* Au2 Ca1 Hf1 O4 (C2/c, no. 15): r²SCAN bulk modulus 123 GPa
* Ca4 Ga2 O12 Pa1 Ta1 (P-1, no. 2): r²SCAN volume 12.2 Å³ per atom
* C2 N3 Ti8 (C2/m, no. 12): r²SCAN theoretical band gap 0.00 eV
* Au1 Ba2 Bi1 (Fm-3m, no. 225), (111) surface, slab: large: the study of adsorption in HSE06+D4 (starting from r2SCAN+rVV10's structures) adsorption energy of O by HSE06+D4 0.41 eV, adsorption energy of S by HSE06+D4 -1.80 eV, adsorption energy of O less that of S by HSE06+D4 2.21 eV
* Nb1 O8 Sc1 Si2 (I-4m2, no. 119), hydrogen at an interstitial site (H_i): derived from HSE06, and from the study of a defect (r2SCAN, against HSE06's band edges, with one trapped carrier's self-interaction removed), and from the study of a defect (r2SCAN, against HSE06's band edges) formation energy of H⁺ at hydrogen's donor level 1.69 eV
* Bi1 Lu1 Mg2 O6 (P-1, no. 2): r²SCAN formation energy -2.45 eV per atom
* Pt1 Sb1 Sr1 (P-6m2, no. 187), (10-11) surface: r²SCAN surface energy 0.74 J/m²
* CsLuSc4Zr2N8 (R-3m): r²SCAN density 6.15 g/cm³, energy above competing phases 34 meV/atom, cohesive energy 6.28 eV/atom
* Bi1 In1 Se3 (R3m, no. 160), (0001) surface: r²SCAN surface energy 0.05 J/m²
* S2 Sc1 Tl1 (P6_3/mmc, no. 194), (0001) surface: r²SCAN surface energy 0.17 J/m²
* Ag2 Ge1 Hg1 S1 Te3 (Cm, no. 8), (010) surface: r²SCAN (remark: on (010), next to Ag, Hg and Te) energy of H2's fragments side by side in r2SCAN 0.63 eV
* hingganite-(Y) (YBeSiO4(OH)): r2SCAN+U ΔSCF, scaled to measurement estimated energy of Ce³⁺'s lowest 4f-5d absorption 3.63 eV